Within r2SCAN meta-GGA, Ir replacing Zn in ZnSe (zinc selenide) (remark: the spin is unsure) is found to have a number of singly occupied orbitals in the +2 charge state of 1, a number of singly occupied orbitals in the 0 charge state of 3, a number of singly occupied orbitals in the -1 charge state of 2, an Ir site-projected magnetic moment inside the PAW augmentation sphere, defect charge +2 of 0.55 Bohr magnetons, an Ir site-projected magnetic moment inside the PAW augmentation sphere, defect charge 0 of 1.78 Bohr magnetons and an Ir site-projected magnetic moment inside the PAW augmentation sphere, defect charge -1 of 1.26 Bohr magnetons.
Within ωB97M-V/SMD//B3LYP-D4, the cleavage of the Sn–O bond in the tin-oxo resist model cluster Sn(CH<sub>3</sub>)(OH)<sub>2</sub>-OSn(OH)<sub>2</sub>CH<sub>3</sub> by aqueous HBr (via initial addition of the incoming ligand to the metal, 1 M etchant as a preformed complex, 3 added explicit waters) (remark: this method missed its lab check; the metal has fewer neighbors than in many solids, so may react far more easily than its film; the metal may hold too few waters; ωB97M-V's barriers on metals are below measured ones; forms with a further bridge, which can be much lower, were left out) is found to have a maximum Gibbs energy rise from the reactants or any minimum to a later transition state at 25 °C of 21.7 kJ mol⁻¹ and a log₁₀(k<sub>TST</sub>/s⁻¹) per bond (25 °C, [preassociated etchant] = 1 M) of 9.0.
Within TASK on r2SCAN geometries, cubic SiC (3C, F-43m) with 3.12% of the carbon atoms replaced by manganese (1.5×10²¹ cm⁻³) (supercell with periodic neutral dopants, lattice constants from r2SCAN for the undoped host, m site, no spin-orbit) (remark: not checked against measurements; another form is close in energy, and other methods may prefer it) is found to have a calculated band-centre energy of the second-lowest majority-spin gap-state band, referenced to the VBM of 1.03 eV, a calculated onset of the second-lowest majority-spin impurity band in the band gap above the VBM of 0.97 eV, a calculated E<sub>top</sub> − E<sub>VBM</sub> of the second-lowest majority-spin impurity band in the gap of 1.12 eV, a filled fraction of the second-lowest in-gap impurity band (majority spin) of 100 %, a localisation on Mn of the next-to-lowest majority-spin impurity band in the gap of 73 % and a neighbor-atom character around Mn of the second-lowest in-gap impurity band in the majority-spin channel of 4 %.
Si solute at the Σ13(431)[-111] symmetric tilt grain boundary of fcc Cu (substitutional at Cu site, 3.07 solute atoms/nm²) was studied in PBEsol + Landauer transport (remark: the same calculation in r2SCAN missed its lab check on pure metals' clean boundaries; may not be converged), where its Δγ<sub>GB</sub> (specific resistance change from the clean GB) equals 0.147 fΩ m², its specific resistance equals 0.288 fΩ m², its mean reflection coefficient for electrons equals 25.0 % and its specific Landauer conductance (per unit area) equals 0.8673 ×10¹⁵ S/m².
Si-site Ti at the commensurate WSi<sub>2</sub>(110)/TaN(0001) heterointerface, with tetragonal WSi<sub>2</sub> and Ta-terminated TaN of WC type (1 solute per 0.71 nm², 4:9 surface unit cell match, twist angle 0.2°, TaN strain 3.1% and 2.3%) was studied in r2SCAN meta-GGA (remark: not checked against measurements; an idealized interface, with no sites tried inside the TaN), where its segregation energy at the most stable site, relative to a substitutional site in bulk WSi<sub>2</sub> (negative = favorable segregation) equals -1.24 eV.
the breaking of the Si-N bond by H<sub>2</sub>PO<sub>4</sub>⁻(aq) in SiN_x modeled as the cluster Si(NHSiH<sub>3</sub>)<sub>2</sub>(NH<sub>2</sub>)-NHSiH<sub>3</sub> (microsolvated by 3 extra waters, 1 mol/L etchant, associative route) was studied in ωB97M-V/SMD//B3LYP-D4 (remark: this method missed its lab check), where its product-complex free energy at 25 °C, referenced to the free reactants equals -20.0 kJ mol⁻¹.
Within RPBE on r2SCAN geometries, Ta on Al's site in Ti2AlN [P63/mmc] (remark: not checked against measurements) is found to have a defect formation energy of dissolved Ta, chemical potentials fixed by bulk Ta and bulk Al of 1.27 eV.
Mg replacing Si next to B replacing Si in 4H-silicon carbide (4H polytype, charge 0, C1 symmetry, local vibrational mode: the highest of 3, mostly of atoms other than the defect's B, in a phonon gap) was studied in HSE06 at r2SCAN's lattice (remark: its lab check passed, but had no case like this; the ground state's spin is unsure), where its harmonic vibrational frequency equals 720 1/cm.
Within r2SCAN+rVV10, the reaction La-O + CH3OH → La-OCH3 + H-O of one molecule with one La-O bond in amorphous La<sub>2</sub>O<sub>3</sub> network (single representative site, r(La–O) = 2.41 Å, 6 O on the attacked La, 4 La on the leaving O, angles to the bond 95°/98°/110°) (remark: this method missed its lab check on reaction energies; a learned potential made the glass; other bonds change too; the search is unsure in glasses with a metal; the molecule falls apart with no barrier; the attacked bond doesn't fully break; the search may have missed a lower form) is found to have a reaction Gibbs energy at 25 °C and 1 bar partial pressure of each gas of 1.25 eV, a reaction Gibbs energy at 400 °C and 1 bar partial pressure of each gas of 2.02 eV and a reaction Gibbs energy at 900 °C and 1 bar partial pressure of each gas of 3.03 eV.
The reaction O-InMe2* + OH → O-InMe(OH)* + Me (ligand's substitution by a radical; following O-H* + InMe3 → O-InMe2* + CH4; the grafted In is bonded to one O and one OH of the surface) on hydroxylated cubic bixbyite In<sub>2</sub>O<sub>3</sub>(111) with 3.4 bridging OH groups per nm² (slab model with a 1.78 nm² lateral cell) was studied in HSE06-D3(BJ)//r2SCAN+rVV10 (remark: not checked against measurements; a barrierless path may exist; a lower path may exist; other bonds change too), where its ΔE‡_overall, largest rise from any state to a subsequent one, desorption step included equals 0.19 eV.
Within HSE06 hybrid DFT, the Si vacancy next to P replacing Si in alpha-quartz silica [P3<sub>2</sub>21] (net magnetization 0 μB (q = -1), 1 μB (q = -2)) (remark: a lower electronic state was found; one charge is never the lowest (negative U); such energies were too low in their lab check) is found to have a vertical photoionisation energy for electron release from charge state -2 of 6.02 eV and a vertical transition energy for radiative hole capture, initial charge state -2 of 1.80 eV.
An F atom (bonded to S, and to Ni of the surface) of intact adsorbed SF4 on clean NiSi(010) (Pnma setting, b the shortest axis) (at a coverage of 0.89/nm²) was studied in RPBE ΔSCF on r2SCAN+rVV10 geometries (remark: not checked against measurements; the thin slab distorts; the surface is metastable, as it has a lower form; at best metastable, as a reacted form is lower), where its F 1s XPS chemical shift from F in the 1.66 Å F–S bond of gas-phase SF<sub>4</sub> (work function of the adsorbate-free surface added) equals -4.26 eV.
Within ωB97M-V/SMD//B3LYP-D4, the first transition state in the aqueous cleavage of the Si-O bond of Si(CH3)F2-OSiH3 (a cluster model of a low-k organosilicate) by F⁻ (3 further explicit waters, etchant at 1 mol/L, associative path; at this point: Si-F forms) is found to have a Wiberg bond order (WBO) of the silicon–oxygen bond to the leaving group of 0.75, a central Si atomic charge (IAO) of 1.92 e, a partial charge on the leaving oxygen from intrinsic atomic orbital analysis of -1.01 e and a Si-F WBO (bond being formed) of 0.15.
Within binary-encounter-Bethe (BEB) theory on G0W0 levels//ωB97X-D3(BJ), gaseous Ru(NH3) (name: ammineruthenium) (remark: not checked against measurements; a ground state's spin is unsure) is found to have a k<sub>ion</sub> (Maxwellian electrons, k<sub>BT</sub> = 2 eV) of 3.9e-15 m³/s, a k<sub>ion</sub> (Maxwellian electrons, k<sub>BT</sub> = 3 eV) of 1.4e-14 m³/s, a k<sub>ion</sub> (Maxwellian electrons, k<sub>BT</sub> = 5 eV) of 4.5e-14 m³/s and a k<sub>ion</sub> (Maxwellian electrons, k<sub>BT</sub> = 10 eV) of 1.4e-13 m³/s.
W replacing In in InN (indium nitride) (charge +3, defect conc. 1E20 cm-3, w/o free-carrier scattering) was studied in PBEsol (partly with r2SCAN force constants) + T-matrix and Boltzmann transport (remark: the same calculation in r2SCAN missed its lab check on dopants that give free carriers; the defect's scattering is probably a little low; from a small supercell, whose images affect the defect strongly; the host's gap nearly or wholly closes in this functional), where its mean phonon-defect scattering rate τ⁻¹ at a frequency of 0.5 THz equals 0.031 ns⁻¹, its mean phonon-defect scattering rate τ⁻¹ at a frequency of 1 THz equals 0.54 ns⁻¹, its mean phonon-defect scattering rate τ⁻¹ at a frequency of 1.5 THz equals 3.3 ns⁻¹, its mean phonon-defect scattering rate τ⁻¹ at a frequency of 2 THz equals 13 ns⁻¹, its mean phonon-defect scattering rate τ⁻¹ at a frequency of 3 THz equals 57 ns⁻¹ and its mean phonon-defect scattering rate τ⁻¹ at a frequency of 4 THz equals 60 ns⁻¹.
A Cl atom (bonded to 3 F, and to O of the surface) of intact adsorbed ClF3 on bare monoclinic ZrO2(-111) (coverage 0.75 per nm²) was studied in HSE06 ΔSCF on r2SCAN+rVV10 geometries (remark: its lab check passed, but had no case like this; at best metastable, as a reacted form is lower; less sure, as electrons probably drifted into a level that the hole pulls down), where its Cl 2p3/2 core ionization energy (relative to the vacuum level of the surface with no adsorbate, calibrated using one experimental peak) equals 209.09 eV.
V_Ge near the SiO<sub>2</sub>/Si<sub>0.75</sub>Ge<sub>0.25</sub>(001) interface with Si<sub>0.75</sub>Ge<sub>0.25</sub> coherently strained to Si (d = 6.1 Å into Si<sub>0.75</sub>Ge<sub>0.25</sub>, interface 2, 1 Ge + 3 Si neighbours bonded to the site, E<sub>F</sub> at VBM of Si<sub>0.75</sub>Ge<sub>0.25</sub>, Ge reference) was studied in HISS (remark: one site in one model; a nearby site is lower; a lower state of another sort isn't counted; not converged with the cell's size; not checked against measurements), where its formation energy for a defect charge of -1 equals 5.13 eV and its formation energy for a defect charge of -2 equals 6.19 eV.
Within r2SCAN+rVV10, the band of the bend of CH bonded to two C (mixed with the C-C stretch of CH bonded to two C; the 4th highest in wavenumber of 9 such; one mode per cell) at the reacting site after the step Si-H* + SiPh(OMe)3 → Si-SiPh(OMe)2* + MeOH on H-terminated Si(100)-(2×1) (one H per dimer atom) (computational cell 1.2 nm² in area) (remark: not checked against measurements; the product may have lower forms) is found to have an infrared intensity per cell for polarization perpendicular to the surface of 0.9 km/mol.
Within r2SCAN on HSE06 geometries, a Ti interstitial defect in GaAs (gallium arsenide) (charge +2, spin 1, about C3v symmetry, nucleus: Ga with 4 As at 2.44 to 2.46 Å, 6.21 Å from the atom with the most spin, mean of 3 alike) (remark: the isotropic part lacks core polarization; in a test radical the isotropic part was over 25% off the all-electron value) is found to have a ⁶⁹Ga isotropic hyperfine coupling of 4.43 MHz and a dipolar hyperfine coupling T(⁶⁹Ga) (A∥ = A<sub>iso</sub> + 2T) of 0.14 MHz.
The recoil ejection of OH from the surface of hydroxylated monoclinic HfO2(-111), with 2.3 terminal OH and 2.3 bridging OH per nm² (kick along the outward normal to the group OH as a whole, which has 2 O-Hf bonds to the surface and whose O lies 1.22 Å below the highest atom, 1.31 nm² cell at 0 K) was studied in HSE06 on r2SCAN geometries (remark: not checked against measurements), where its E<sub>removal</sub> (neutral OH to infinite separation, unrelaxed) equals 6.63 eV.
Substitutional Sn next to substitutional N in Ge (germanium) (lowest-energy configuration for each charge state) was studied in HSE06 hybrid DFT, where its lowest principal value of the defect elastic dipole, q = +1, Fermi energy at the valence-band maximum (expansion positive) equals -7.2 eV, its intermediate principal value of the elastic dipole tensor (positive = expansive) for charge state +1, Fermi level at the VBM equals -7.2 eV and its maximum eigenvalue of the elastic dipole tensor P<sub>ij</sub> for q = +1 and E<sub>F</sub> = E<sub>VBM</sub> (positive = expansive) equals -6.3 eV.
A H interstitial defect next to a H interstitial defect in cubic yttrium oxide (charge 0, C1 symmetry, atom: the defect's H nearest to O, with 1 O and 3 Y as neighbours) was studied in r2SCAN meta-GGA (remark: the structure may be metastable in r2SCAN), where its H···O distance to the nearest acceptor that the O–H bond points toward equals 2 Å, its R(O···O) to the nearest acceptor faced by the O–H group equals 2.81 Å and its angle at H between the donor O and the nearest acceptor (O) that the O-H group faces equals 138 °.
Within LDA on r2SCAN+rVV10 geometries, the short-circuited W(110)/Pca2_1-Hf<sub>0.5</sub>Zr<sub>0.5</sub>O<sub>2</sub>(001)/W(110) heterostructure (8 cation planes thick, ordered alloy, bcc W strained to fit the film, abrupt single-domain model, polarization counted from cubic fluorite, with W in place of all the outermost cations and 1 O added for each outermost cation at its top interface, polarized away from the top interface) (remark: not checked against measurements; the film became distorted at an interface) is found to have an electron barrier shift ΔΦ<sub>e</sub> at the upper interface (nonstoichiometric minus stoichiometric) of 0.86 eV.
Within ωB97M-V/SMD//B3LYP-D4, HF-mediated Si–O bond scission in aqueous Si(OH)<sub>3</sub>-OSn(OH)<sub>3</sub> (a molecular model of tin silicate) (microsolvated by 3 extra waters, 1 mol/L etchant, associative route) (remark: this method missed its lab check; includes the metal's uptake of water; the metal may hold too few waters; forms with a further bridge, which can be much lower, were left out) is found to have a product-complex free energy at 25 °C, referenced to the free reactants of -43.8 kJ mol⁻¹.